{"formula": "MgMoO₃", "sg": "C2/m, monoclinic", "xc": "HSE06 with spin-orbit coupling", "offset of the lowest direct bandgap above the fundamental bandgap (HSE06 hybrid functional with spin–orbit interaction) [eV]": 0.06, "HSE06 band gap reduction due to spin-orbit coupling [eV]": -0.01}
{"formula": "LiPbBr3", "sg": "Cmcm", "xc": "HSE06 with spin-orbit coupling", "offset of the lowest direct bandgap above the fundamental bandgap (HSE06 hybrid functional with spin–orbit interaction) [eV]": 0.13, "HSE06 band gap reduction due to spin-orbit coupling [eV]": 0.63}